initially bare Ge(100), with buckled dimers (p(2×2)), then modified (added Cl: 12.5 per nm²), recoil ejection of Cl from the surface, kick along the outward normal to the Cl atom, which has 1 Cl-Ge bond to the surface and is outermost, 1.28 nm² cell at 0 K | PBEsol on r²SCAN geometries (remark: the same calculation in r2SCAN missed its lab check on differences between elements' cohesive energies) | frozen-atom removal energy (to take neutral Cl far away with every atom frozen) 3.79 eV
initially adsorbate-free NiAl(110) slab with Cl added at an areal density of 8.7 nm⁻², recoil ejection of Cl from the surface, kick along the outward normal to the Cl atom, which has 1 Cl-Ni and 2 Cl-Al bonds to the surface and is outermost, 0.92 nm² cell at 0 K | RPBE on r²SCAN geometries (remark: not checked against measurements) | frozen-atom removal energy (to take neutral Cl far away with every atom frozen) 3.03 eV
Si(111), with one H on each top Si atom, then modified (H replaced by I: 0.9 per nm²), recoil ejection of SiI from the surface, kick along the outward normal to the group SiI as a whole, which has 3 Si-Si bonds to the surface and whose Si lies 2.49 Å below the highest atom, 1.15 nm² cell at 0 K | PBEsol on r²SCAN geometries (remark: the same calculation in r2SCAN missed its lab check on differences between elements' cohesive energies) | frozen-atom removal energy (to take neutral SiI far away with every atom frozen) 6.18 eV
Cl-substituted α-quartz SiO2(0001) (9.7 geminal silanols nm⁻² before, 9.7 nm⁻² OH → Cl), recoil ejection of SiCl3 from the surface, kick along the outward normal to the group SiCl3 as a whole, which has 1 Si-O bond to the surface and whose Si lies 1.94 Å below the highest atom, 1.44 nm² cell at 0 K | PBEsol on r²SCAN geometries (remark: not checked against measurements) | frozen-atom removal energy (to take neutral SiCl3 far away with every atom frozen) 5.40 eV
initially adsorbate-free Mo(100) slab with F added at an areal density of 2.5 nm⁻², recoil ejection of MoF from the surface, kick along the outward normal to the group MoF as a whole with ligands that it shared with its neighbours, which has 9 Mo-Mo and 1 F-Mo bonds to the surface and whose Mo lies 1.67 Å below the highest atom, 0.79 nm² cell at 0 K | r2SCAN (remark: this method missed its lab check on differences between elements' cohesive energies) | frozen-atom removal energy (to take neutral MoF far away with every atom frozen) 7.42 eV
clean amorphous InGaZnO4 after addition of HF at 6.0 nm⁻², recoil ejection of F from the surface, kick along the outward normal to the F atom, which has 1 F-Zn and 1 F-In bonds to the surface and lies 0.38 Å below the highest atom, 1.16 nm² cell at 0 K | PBEsol on r²SCAN geometries (remark: not checked against measurements; a learned potential made the glass) | frozen-atom removal energy (to take neutral F far away with every atom frozen) 5.74 eV
Si0.5Ge0.5(100)-(2×1):H, one H per dimer atom, with an Cl areal density of 6.5 nm⁻² replacing H, recoil ejection of SiCl from the surface, kick along the outward normal to the group SiCl as a whole, which has 3 Si-Ge bonds to the surface and whose Si lies 2.03 Å below the highest atom, 1.22 nm² cell at 0 K | HSE06 on r²SCAN geometries (remark: not checked against measurements) | frozen-atom removal energy (to take neutral SiCl far away with every atom frozen) 5.65 eV
β-Si3N4 (0001) with surface densities of 6.0 Si–H and 6.0 NH per square nanometre, recoil ejection of H from the surface, kick along the outward normal to the H atom, which has 1 H-N bond to the surface and lies 0.37 Å below the highest atom, 1.50 nm² cell at 0 K | PBEsol on r²SCAN geometries (remark: not checked against measurements) | frozen-atom removal energy (to take neutral H far away with every atom frozen) 4.96 eV
initially adsorbate-free TiN(100) slab with Cl added at an areal density of 16.8 nm⁻², recoil ejection of TiCl3 from the surface, kick along the outward normal to the group TiCl3 as a whole, which has 3 Ti-Cl bonds to the surface and whose Ti lies 1.69 Å below the highest atom, 0.71 nm² cell at 0 K | PBEsol on r²SCAN geometries (remark: not checked against measurements) | frozen-atom removal energy (to take neutral TiCl3 far away with every atom frozen) 3.08 eV
amorphous HfO2 with 6.7 OH per nm², then modified (OH replaced by F: 6.7 per nm²), recoil ejection of HfF from the surface, kick along the outward normal to the group HfF as a whole, which has 2 Hf-O and 3 Hf-F bonds to the surface and whose Hf lies 1.90 Å below the highest atom, 1.19 nm² cell at 0 K | PBEsol on r²SCAN geometries (remark: not checked against measurements; a learned potential made the glass) | frozen-atom removal energy (to take neutral HfF far away with every atom frozen) 19.75 eV
fluorinated α-Al2O3(0001), with 15.3 bridging F per nm², recoil ejection of Al from the surface, kick along the outward normal to the Al atom, which has 6 Al-O bonds to the surface and lies 2.89 Å below the highest atom, 1.37 nm² cell at 0 K | HSE06 on r²SCAN geometries (remark: not checked against measurements) | frozen-atom removal energy (to take neutral Al far away with every atom frozen) 18.43 eV
initially bare Al(111), then modified (added Cl: 7.3 per nm²), recoil ejection of AlCl from the surface, kick along the outward normal to the group fragment of 1 Al and 1 Cl as a whole with ligands that it shared with its neighbours, which has 8 Al-Al and 1 Cl-Al bonds to the surface and whose Al lies 5.72 Å below the highest atom, 0.83 nm² cell at 0 K | RPBE on r²SCAN geometries (remark: the same calculation in r2SCAN missed its lab check on differences between elements' cohesive energies) | frozen-atom removal energy (to take neutral fragment of 1 Al and 1 Cl far away with every atom frozen) 1.73 eV
initially adsorbate-free Cu(111) slab with Cl added at an areal density of 9.1 nm⁻², recoil ejection of CuCl from the surface, kick along the outward normal to the group CuCl as a whole with ligands that it shared with its neighbours, which has 9 Cu-Cu, 2 Cu-Cl and 2 Cl-Cu bonds to the surface and whose Cu lies 1.60 Å below the highest atom, 0.66 nm² cell at 0 K | RPBE on r²SCAN geometries (remark: the same calculation in r2SCAN missed its lab check on differences between elements' cohesive energies) | frozen-atom removal energy (to take neutral CuCl far away with every atom frozen) 2.36 eV
single-layer MoS2 in which S has been replaced by O at a density of 2.9 per square nanometre, recoil ejection of MoO2 from the surface, kick along the outward normal to the group MoO2 as a whole with ligands that it shared with its neighbours, which has 4 Mo-S and 4 O-Mo bonds to the surface and whose Mo lies 1.66 Å below the highest atom, 1.40 nm² cell at 0 K | r²SCAN+rVV10 on r²SCAN geometries (remark: not checked against measurements) | frozen-atom removal energy (to take neutral MoO2 far away with every atom frozen) 17.58 eV
initially bare cubic TaN(100), then modified (added O: 1.3 per nm²), recoil ejection of O from the surface, kick along the outward normal to the O atom, which has 1 O-Ta bond to the surface and is outermost, 0.77 nm² cell at 0 K | PBEsol on r²SCAN geometries (remark: not checked against measurements) | frozen-atom removal energy (to take neutral O far away with every atom frozen) 9.29 eV
GaN(0001), with three F for every four top Ga atoms, recoil ejection of F from the surface, kick along the outward normal to the F atom, which has 1 F-Ga bond to the surface and is outermost, 1.05 nm² cell at 0 K | r²SCAN+rVV10 on r²SCAN geometries (remark: not checked against measurements) | frozen-atom removal energy (to take neutral F far away with every atom frozen) 5.60 eV
bare bixbyite Y2O3(111), recoil ejection of O from the surface, kick along the outward normal to the O atom, which has 3 O-Y bonds to the surface and is outermost, 1.94 nm² cell at 0 K | HSE06 on r²SCAN geometries (remark: not checked against measurements) | frozen-atom removal energy (to take neutral O far away with every atom frozen) 9.27 eV
adsorbate-free Pd(100), recoil ejection of Pd from the surface, kick along the outward normal to the Pd atom, which has 8 Pd-Pd bonds to the surface and is outermost, 1.21 nm² cell at 0 K | PBEsol on r²SCAN geometries (remark: the same calculation in r2SCAN missed its lab check on differences between elements' cohesive energies) | frozen-atom removal energy (to take neutral Pd far away with every atom frozen) 5.29 eV
initially adsorbate-free Ru(0001) slab with O added at an areal density of 11.9 nm⁻², recoil ejection of O from the surface, kick along the outward normal to the O atom, which has 3 O-Ru bonds to the surface and is outermost, 0.76 nm² cell at 0 K | RPBE on r²SCAN geometries (remark: the same calculation in r2SCAN missed its lab check on differences between elements' cohesive energies) | frozen-atom removal energy (to take neutral O far away with every atom frozen) 4.60 eV
initially bare W(110), then modified (added H: 10.6 per nm²), recoil ejection of H from the surface, kick along the outward normal to the H atom, which has 3 H-W bonds to the surface and is outermost, 0.85 nm² cell at 0 K | RPBE on r²SCAN geometries (remark: the same calculation in r2SCAN missed its lab check on differences between elements' cohesive energies) | frozen-atom removal energy (to take neutral H far away with every atom frozen) 2.98 eV
fluorinated rutile GeO2(110), with 5.6 terminal F and 5.6 bridging F per nm², recoil ejection of GeF from the surface, kick along the outward normal to the group GeF as a whole with ligands that it shared with its neighbours, which has 4 Ge-O, 1 Ge-F and 1 F-Ge bonds to the surface and whose Ge lies 1.96 Å below the highest atom, 1.07 nm² cell at 0 K | PBEsol on r²SCAN geometries (remark: not checked against measurements) | frozen-atom removal energy (to take neutral GeF far away with every atom frozen) 12.77 eV
fluorinated wurtzite ZnO(0001), with 5.6 bridging F per nm², recoil ejection of F from the surface, kick along the outward normal to the F atom, which has 3 F-Zn bonds to the surface and lies 0.01 Å below the highest atom, 1.08 nm² cell at 0 K | PBEsol on r²SCAN geometries (remark: not checked against measurements; not converged with the k-mesh) | frozen-atom removal energy (to take neutral F far away with every atom frozen) 5.30 eV